r2SCAN meta-GGA gives fcc Cu Σ3(111)[1$\bar{1}$0] symmetrical tilt grain boundary with Mo solute (most stable site, one solute atom per 0.66 nm²) a nearest Cu neighbor distance of the Mo solute of 2.57 Å, a q$_{Bader}$ of the Mo solute of 0.57 e, a magnetic moment of the Mo solute (Hirshfeld) of 0.00 Bohr magnetons and a Voronoi cell volume of the Mo solute of 12.0 Å3.